DFT results

Ti2V2N in P4/mmm / HSE06 (remark: doubtful: the cell and its end members may not have kept one structure) / energy relative to the composition-weighted average of Ti4N and V4N in their Pm-3m forms -38.94 meV/atom